Calculations on the junction between β-(AlxIn1−x)2O3 (x = 0.75) and β-(AlxGa1−x)2O3 (x = 0.125), strained to β-Al0.25Ga1.75O3 (001) with a dielectric-dependent hybrid + spin-orbit coupling yield a band offset CBM(β-Al0.25Ga1.75O3) − CBM(β-Al1.5In0.5O3) of -0.565 eV, a calculated E_g(β-Al1.5In0.5O3) of 6.126 eV and a calculated E_g(β-Al0.25Ga1.75O3) of 5.297 eV.
Calculations on the junction between Hg0.3125Zn0.1875Cd0.5Te and CdS1−xTex (x = 0.9375), strained to Cd0.3125Mg0.6875Te (110) with HSE06 + spin-orbit coupling yield a band offset CBM(CdS0.0625Te0.9375) − CBM(Hg0.3125Zn0.1875Cd0.5Te) of 0.213 eV, a band offset VBM(Hg0.3125Zn0.1875Cd0.5Te) − VBM(CdS0.0625Te0.9375) of 0.193 eV, a calculated E_g(Hg0.3125Zn0.1875Cd0.5Te) of 0.789 eV and a calculated E_g(CdS0.0625Te0.9375) of 1.195 eV.
Calculations on β-AlIn0.25Ga0.75O3/β-Al1.25Ga0.75O3 on β-Al1.25Ga0.75O3(001) with a dielectric-dependent hybrid + spin-orbit coupling yield a band offset CBM(β-Al1.25Ga0.75O3) − CBM(β-AlIn0.25Ga0.75O3) of 0.730 eV, a calculated E_g(β-AlIn0.25Ga0.75O3) of 5.860 eV and a calculated E_g(β-Al1.25Ga0.75O3) of 6.701 eV.
With HSE06 + spin-orbit coupling, we obtain for ZnS0.0625Se0.9375/MgS on GaAs(110) a band offset CBM(MgS) − CBM(ZnS0.0625Se0.9375) of 0.609 eV, a band offset VBM(ZnS0.0625Se0.9375) − VBM(MgS) of 1.597 eV, a calculated E_g(ZnS0.0625Se0.9375) of 2.326 eV and a calculated E_g(MgS) of 4.532 eV.
Calculations on the junction between Ge and GaAs1−xPx (x = 0.1875), strained to GaP0.5625Sb0.4375 (110) with HSE06 + spin-orbit coupling (remark: this method failed a lab check: barrier for electrons) yield a band offset CBM(GaAs0.8125P0.1875) − CBM(Ge) of 0.066 eV.
With HSE06 + spin-orbit coupling, we obtain for CdS/Hg0.375Mg0.625S on ZnSe(001) a band offset CBM(Hg0.375Mg0.625S) − CBM(CdS) of 0.189 eV, a band offset VBM(CdS) − VBM(Hg0.375Mg0.625S) of 0.130 eV, a calculated E_g(CdS) of 2.041 eV and a calculated E_g(Hg0.375Mg0.625S) of 2.360 eV.
Calculations on the junction between LaScO3 and SrHfxGe1−xO3 (x = 0.75), strained to SrHf0.75Ge0.25O3 (001) with a dielectric-dependent hybrid + spin-orbit coupling (remark: this method failed a lab check: barrier for electrons) yield a band offset CBM(SrHf0.75Ge0.25O3) − CBM(LaScO3) of -0.118 eV.
Calculations on the junction between InP and In0.8125Al0.1875As0.5P0.5, strained to InP (001) with HSE06 + spin-orbit coupling yield a band offset CBM(In0.8125Al0.1875As0.5P0.5) − CBM(InP) of 0.024 eV, a band offset VBM(InP) − VBM(In0.8125Al0.1875As0.5P0.5) of -0.163 eV, a calculated E_g(InP) of 1.384 eV and a calculated E_g(In0.8125Al0.1875As0.5P0.5) of 1.245 eV.
Calculations on the junction between GaAs and GaAs0.5625P0.25Sb0.1875, strained to GaAs (001) with HSE06 + spin-orbit coupling yield a band offset CBM(GaAs0.5625P0.25Sb0.1875) − CBM(GaAs) of 0.132 eV, a band offset VBM(GaAs) − VBM(GaAs0.5625P0.25Sb0.1875) of -0.168 eV, a calculated E_g(GaAs) of 1.304 eV and a calculated E_g(GaAs0.5625P0.25Sb0.1875) of 1.268 eV.
Calculations on the junction between AgTaO3 and KTaO3, strained to KTaO3 (001) with a dielectric-dependent hybrid + spin-orbit coupling (remark: this method failed a lab check: barrier for electrons) yield a band offset CBM(KTaO3) − CBM(AgTaO3) of -0.149 eV.
Calculations on Na0.5Ag0.5NbO3/YGa0.75Lu0.25O3 on NdGaO3(001) with a dielectric-dependent hybrid + spin-orbit coupling (remark: this method failed a lab check: barrier for electrons) yield a band offset CBM(YGa0.75Lu0.25O3) − CBM(Na0.5Ag0.5NbO3) of 3.037 eV.
Calculations on the junction between Zn0.9375Cd0.0625S0.1875Se0.8125 and HgxMg1−xS (x = 0.125), strained to GaAs (001) with HSE06 + spin-orbit coupling yield a band offset CBM(Hg0.125Mg0.875S) − CBM(Zn0.9375Cd0.0625S0.1875Se0.8125) of -0.005 eV, a band offset VBM(Zn0.9375Cd0.0625S0.1875Se0.8125) − VBM(Hg0.125Mg0.875S) of 1.077 eV, a calculated E_g(Zn0.9375Cd0.0625S0.1875Se0.8125) of 2.344 eV and a calculated E_g(Hg0.125Mg0.875S) of 3.415 eV.